{"formula": "pristine Cu(111) after an uptake of 9.1 F atoms nm⁻²", "case": "recoil ejection of Cu from the surface, outward normal kick, Cu site with 9 Cu-Cu and 2 Cu-F bonds to the surface, 1.33 Å down from the uppermost atom, 0.66 nm² surface cell at 0 K", "xc": "r2SCAN molecular dynamics", "remark": "not checked against measurements; may be off, as the trajectory didn't conserve energy well", "estimated kinetic energy remaining in the outward motion of Cu once free of the surface, given a recoil of 5.908 eV [eV]": 0.13}